DFT results

HfTi₃Si₄ (space group Pm, monoclinic), -4.5% axial strain along [100] at fixed cross-section by PET-OMat-S (machine-learned potential) -> strain energy Es 32.98 meV atom⁻¹, σ_uniaxial (tensile > 0) -15.77 GPa